Simulation summary

| Formula | Space group | System | Theory | Remark | Result |
|---|---|---|---|---|---|
| Pt8Pd | I4/mmm | (110) surface, 11.7 Å film | DFT (r2SCAN) | - | electronic DOS in a window of about ±0.2 eV centered on the Fermi energy 1.764 states/eV per atom |
| W₂MoN₃ | P6̄m2 | neutral vacancy on the Mo sublattice (V_Mo), 24-site supercell, all Δμ = 0 relative to the elemental phases | vdW-DF | doubtful: it includes the strain energy of another functional's geometry | formation energy -2.03 eV |